Compound & Case & Functional & Remark & Fermi-level-independent charge state in the band gap of amorphous In$_2$O$_3$ [e] \\
\hline
N on O's site with added H near the interface of amorphous HfO2 on amorphous In2O3 & 5.5 Å into the amorphous In2O3 from interface 1 & r2SCAN meta-GGA & one site in one model; shallow levels aren't counted; the passivant doesn't stay bonded at the defect; includes a wider rearrangement of the stack; a more oxidized form may be more stable & 6 \\